Within PBE, Cs2ZnS2 (space group Ibam) ((001) in-plane biaxial strain of +3%) is found to have a calculated energy band gap of 2.5 eV.